1. W<sub>3</sub>TeS<sub>5</sub> in R3m, #160, (0001) surface plane: DFT (r2SCAN) surface energy 0.0 J/m2
2. Y<sub>2</sub>C<sub>2</sub>Te in I4<sub>1</sub>/amd, #141, (001) surface plane: r2SCAN+rVV10 surface energy 0.8 J/m2
3. TiReB<sub>3</sub> in Cmcm, #63, (131) surface plane: DFT (PBEsol) surface energy 2.6 J/m2
4. TiPt5Si in P4/mmm, (112) surface: DFT (r2SCAN) surface energy 1.8 J/m2
5. Sc<sub>5</sub>Zr<sub>2</sub>B<sub>13</sub> in Pm, #6, (21-3) surface plane: DFT (r2SCAN) surface energy 2.3 J/m2
6. Ta3N5 in Cmcm, (100) surface: r2SCAN+rVV10 surface energy 1.7 J/m2
7. GaAl<sub>3</sub>Te<sub>6</sub> in P1, #1, (2-10) surface plane: r2SCAN+rVV10 (remark: may be polar) surface energy 0.5 J/m2
8. PrAlO<sub>3</sub> in I4/mcm, #140, (310) surface plane: DFT (r2SCAN) surface energy 1.7 J/m2
9. Re3CoB3 in Cmcm, (113) surface, no spin: DFT (r2SCAN) surface energy 2.2 J/m2
10. TiPd<sub>3</sub>Cu<sub>2</sub> in P-3m1, #164, (10-10) surface plane: DFT (r2SCAN) surface energy 1.8 J/m2
11. Nb3I7 in Cmce, (101) surface: r2SCAN+rVV10 (remark: perhaps lowered by a distortion) surface energy 0.2 J/m2
12. CaY<sub>3</sub>ZnGaSe<sub>8</sub> in Pmn2<sub>1</sub>, #31, (111) surface plane: r2SCAN+rVV10 surface energy 0.7 J/m2
13. LiAlZr6I12(4-3-11) slab in R-3: r2SCAN+rVV10 surface energy 0.3 J/m2
14. RhPdAuIn2 in Cmmm, (311) surface: DFT (r2SCAN) surface energy 1.0 J/m2
15. Ta<sub>2</sub>ReAu<sub>2</sub> in I4/mmm, #139, (001) surface plane: r2SCAN+rVV10 surface energy 2.2 J/m2
16. chalcopyrite BeSiN<sub>2</sub> in I-42d, #122, (112) surface plane: DFT (r2SCAN) surface energy 3.4 J/m2
17. HgBe<sub>3</sub>Te<sub>4</sub> in Pmn2<sub>1</sub>, #31, (210) surface plane: r2SCAN+rVV10 surface energy 0.4 J/m2
18. Ra<sub>3</sub>ZnTe<sub>4</sub> in Pnma, #62, (010) surface plane: r2SCAN+rVV10 surface energy 0.4 J/m2
19. FeGe<sub>2</sub> in I4/mcm, #140, (110) surface plane: DFT (r2SCAN) surface energy 1.1 J/m2
20. Ag<sub>5</sub>Bi<sub>4</sub>Se<sub>4</sub>S<sub>5</sub> in I4/mmm, #139, (110) surface plane: r2SCAN+rVV10 surface energy 0.5 J/m2
21. HfW<sub>7</sub>N<sub>12</sub> in P-31m, #162, (11-25) surface plane: DFT (r2SCAN) surface energy 2.2 J/m2
22. TaNb<sub>3</sub>N<sub>4</sub> in P-6, #174, (10-10) surface plane: DFT (r2SCAN) surface energy 3.1 J/m2
23. Zn<sub>2</sub>InCl<sub>5</sub> in Fd-3m, #227, (111) surface plane: r2SCAN+rVV10 (remark: may be polar) surface energy 0.3 J/m2
24. K2SbOF5 in Cm, (001) surface: r2SCAN+rVV10 surface energy 0.3 J/m2
25. Bi12RhTa2TcO28 in P1, (01-1) surface: DFT (r2SCAN) (remark: may be polar) surface energy 0.6 J/m2
26. ScNi<sub>4</sub>As<sub>2</sub> in Cmmm, #65, (010) surface plane, nonmagnetic calculation: DFT (r2SCAN) surface energy 0.7 J/m2
27. LiSiBO4 in I-4, (112) surface: DFT (r2SCAN) surface energy 1.3 J/m2
28. MoHg<sub>7</sub>As<sub>7</sub>P<sub>6</sub> in R3, #146, (10-14) surface plane: DFT (r2SCAN) (remark: may be polar) surface energy 0.2 J/m2
29. Hg5In2Te8 in I-4m2, (001) surface: r2SCAN+rVV10 surface energy 0.3 J/m2
30. Sc<sub>5</sub>Hf<sub>2</sub>B<sub>13</sub> in Pm, #6, (112) surface plane: DFT (r2SCAN) surface energy 2.4 J/m2
31. Cs4Pr6OsI13(100) slab in C2/m: r2SCAN+rVV10 surface energy 0.2 J/m2
32. ZnBe<sub>3</sub>Te<sub>4</sub> in Pmn2<sub>1</sub>, #31, (120) surface plane: r2SCAN+rVV10 surface energy 0.5 J/m2